Simulation summary

With r2SCAN+rVV10, we obtain for the reaction Si-OH + NH3 → Si-NH2 + H2O of one molecule with one Si-OH bond in amorphous SiO2 (OH/Si = 1/6, modeled as Si36O75H6) (at one 1.62 Å bond picked for a low product, with the attacked Si bonded to 4 O, and the leaving O to 1 H and 1 Si at an angle of 114° to the bond, before the molecule comes) (remark: the glass is a bond-switching model) a Bader charge of the attacked Si of 3.25 e and a Bader charge of the leaving O of -1.46 e. Calculations on the reaction O-Hf(NMe2)3* + H2O → O-Hf(NMe2)2(OH)* + HNMe2 (co-reactant's ligand exchange; following O-H* + Hf(NMe2)4 → O-Hf(NMe2)3* + HNMe2; the grafted Hf is bonded to two O and one OH of the surface) on hydroxylated monoclinic ZrO2(001) with 7.5 bridging OH/nm² (1.07 nm² cell) with r2SCAN+rVV10 yield a length of the new Hf-O bond in the product of 2.29 Å. With LAK on r2SCAN geometries, we obtain for an In atom (bonded to 5 O; 3.70 Å from the defect) at an O vacancy holding two H (charge 0; as two H on metals; the missing O was bonded to 4 Zn; nearest metals Zn at 1.9 Å, Zn at 2.0 Å, Zn at 2.1 Å, Zn at 2.1 Å and Zn at 3.7 Å) in In-Ga-Zn oxide (amorphous, 1:1:4 metal atomic ratio) (remark: such values missed their lab check, which had only other elements; a learned potential made the glass; includes a lasting rearrangement of the glass; the sign means little, as η is near 1) a quadrupole coupling C_Q of ¹¹⁵In of 152 MHz. With RPBE//r2SCAN+rVV10, we obtain for the reaction 1/2 Br2(g) → Br(surface) on TiN(100) slab, initially bare, with Br surface coverage of 1.4 atoms per square nanometre (0.71 nm² cell) (remark: not checked against measurements) a mean reaction energy (from zero up to this coverage) of -1.92 eV. Calculations on a Cl atom (bonded to Al) of intact adsorbed AlCl on adsorbate-free Cu(111) (coverage 1.14 per nm²) with RPBE ΔSCF on r2SCAN+rVV10 geometries (remark: its lab check passed, but had no case like this) yield a core-level Cl 2p3/2 binding energy (from the Fermi level, calibrated to one measured line) of 199.10 eV. Calculations on Pt on Si's site in 4H-SiC (P63mc) (4H polytype, hexagonal (h) Si site, charge -1, 3 unpaired electrons, no free-carrier scattering, 1e20 defects/cm³, averaged over directions) with r2SCAN + T-matrix and Boltzmann transport (remark: this method missed its lab check on dopants that give free carriers; the defect's scattering is probably a little low; leaves out scattering by the defect's spin or reorientation) yield a lattice thermal conductivity at 300 K (free paths limited by boundaries to 20 nm) of 25.3 W/(m K), a lattice thermal conductivity at 300 K (free paths limited by boundaries to 100 nm) of 54.6 W/(m K) and a lattice thermal conductivity at 300 K (free paths limited by boundaries to 1000 nm) of 86.2 W/(m K). With ωB97M-V//ωB97X-D3(BJ), we obtain for the unimolecular decomposition of ReO2H(g) to ReO2(g) and H(g) (remark: not checked against measurements; a ground state's spin is unsure) a bond dissociation energy at 0 K of 3.33 eV. Calculations on the reaction AlCl* → Al* + Cl* on Al-terminated Al3Ti(110) with r2SCAN+rVV10//rev-vdW-DF2 (remark: the same calculation in rev-vdW-DF2 missed its lab check) yield an activation barrier from the adsorbed reactant of 0.83 eV and an energy of the transition state relative to the gas-phase reactant of -1.68 eV. With DFT (LDA), we obtain for wurtzite AlN with Mg on 12.5% of the cation sites and Hf on 12.5% of the cation sites (stress-free, one quasi-random Al36Mg6Hf6N48 cell) (remark: the same calculation in HSE06 missed its lab check) a computed band gap (counting any defect levels) of 2.1 eV. Calculations on tetrakis(dimethylamido)hafnium adsorbed on a full inhibitor layer of butylphosphonic acid (bound by BuPO3H2 + OH* → PC4H10O3* + H2O; 3.4 per nm²), less one molecule per cell, on amorphous SiO2 film surface with an areal OH density of 4.1/nm² (1.45 nm² cell) with transition-state theory on ωB97M-V//r2SCAN+rVV10 (remark: not checked against measurements; one patch of a glass that a learned potential made; the slab has a lower form; with estimated vibrations) yield a Arrhenius activation energy of molecular desorption (250 °C) of 1.43 eV, a log10 of the rate constant of molecular desorption in s⁻¹ (150 °C) of 5.3, a log10 of the rate constant of molecular desorption in s⁻¹ (250 °C) of 8.5 and a log10 of the rate constant of molecular desorption in s⁻¹ (350 °C) of 10.7. With ωB97M-V//ωB97X-D3(BJ), we obtain for gaseous MoCl3Br⁻ (quartet, anion of: bromotrichloromolybdenum) (remark: the doublet is spin-contaminated, so the true gap may differ much) an electronic energy of the doublet relative to the quartet of 0.43 eV. With r2SCAN+rVV10, we obtain for one H2 molecule in amorphous SiBCN with 8% H (modelled as Si28B24N54C8H10) (at one cell's bottleneck, in a ring of 4 Si, 3 B and 7 N atoms, centred 1.89 Å from the nearest atom of the undisturbed glass, closest contact H to N 1.93 Å, at the transition state) (remark: the glass is a bond-switching model; for the intact gas, which may also react with the glass) a harmonic wavenumber of the guest with the glass held still (highest mode) of 4400 cm-1, a harmonic wavenumber of the guest with the glass held still (2nd highest mode) of 1080 cm-1, a harmonic wavenumber of the guest with the glass held still (3rd highest mode) of 700 cm-1, a harmonic wavenumber of the guest with the glass held still (4th highest mode) of 550 cm-1 and a harmonic wavenumber of the guest with the glass held still (5th highest mode) of 450 cm-1. Calculations on an O atom (bonded to 1 In, 2 Ga and 1 Zn; to 2 Ga and 1 Zn without the defect; 3.49 Å from the defect) at an O vacancy (charge +2; the missing O was bonded to 2 In, 1 Ga and 1 Zn; nearest metals Zn at 2.5 Å, In at 2.8 Å, Ga at 2.8 Å, In at 3.3 Å and In at 3.5 Å) in amorphous In-Ga-Zn oxide (In:Ga:Zn = 3:2:1) with DFT (r2SCAN) (remark: such values missed their lab check; a learned potential made the glass; includes a lasting rearrangement of the glass) yield a quadrupole coupling C_Q of ¹⁷O of 1.35 MHz and a field-gradient asymmetry η of 0.85. Calculations on CH3C(CH2)OH* → CH3C(CH)OH* + H* on Al/Rh-terminated RhAl(110) with r2SCAN+rVV10//rev-vdW-DF2 (remark: not checked against measurements) yield a reaction energy (each species adsorbed separately) of -0.13 eV. Calculations on Zr on the Ni site (Zr_Ni) in NiSi (nickel monosilicide) (Pnma) with RPBE + defect scattering theory (remark: not checked against measurements) yield a residual resistivity in the dilute limit (averaged over directions) of 45.0 μΩ cm per at.%. With ωB97X-D3(BJ), we obtain for gaseous MoO2Cl2(NMe3) (name: dichlorodioxo(trimethylamine)molybdenum) a largest Cl-Mo-N angle of 171 degrees, a smallest Cl-Mo-O angle of 102 degrees, a largest Cl-Mo-O angle of 123 degrees, a N-Mo-O angle of 83 degrees and a O-Mo-O angle of 110 degrees.